According to PET-MAD-S 1.6 (machine-learned potential), orthorhombic Y5PAs4 (Immm) has a bulk modulus B of 78 GPa. According to PET-OMat-S (machine-learned potential), tetragonal Zr4TaC5 (I4/m) has a bulk modulus B of 237 GPa. According to DFT-r2SCAN, orthorhombic YInIr2O7 (Imma) has a bulk modulus B of 218 GPa. According to DFT-PBEsol, LiCuSO4 (I-4) has a bulk modulus B of 55 GPa. At the DFT-PBEsol level, Cd4S2SeTe (P3m1) shows a bulk modulus B of 52 GPa. According to DFT-PBEsol, orthorhombic W3Nb3Pt2 (Pmm2) has a bulk modulus B of 268 GPa. According to PET-OMAD-S (machine-learned potential), trigonal Pb5MgSeTe5 (P3m1) has a bulk modulus B of 41 GPa. At the PET-OMAD-S+D3(BJ) (machine-learned potential) level, Mg2LaZnAs3 (P63/mmc) shows a bulk modulus B of 60 GPa. According to PET-OMAD-S (machine-learned potential), Ag7Cd (Fmmm) (on the lattice of Ag7In) has a bulk modulus B of 103 GPa. According to PET-OMat-S (machine-learned potential), monoclinic In3Al2Ga2N2As5 (Cm) has a bulk modulus B of 70 GPa. At the MACE-MPA-0 (machine-learned potential) level, Pb2Sn2CdS5 (R3m) shows a bulk modulus B of 51 GPa. At the DFT-r2SCAN level, cubic NbRuCoTi (F-43m) (remark: not the ground state) shows a bulk modulus B of 208 GPa. According to MACE-MPA-0 (machine-learned potential), IrCo5Ag2 (Amm2) has a bulk modulus B of 154 GPa. At the PET-OMat-S (machine-learned potential) level, orthorhombic CoNiAl2 (Pmma) shows a bulk modulus B of 164 GPa. At the PET-MAD-S 1.6 (machine-learned potential) level, Mg4Zn3CdS8 (C2) shows a bulk modulus B of 65 GPa. At the WC level, cubic Si3Bi4 (P-43m) shows a bulk modulus B of 42 GPa.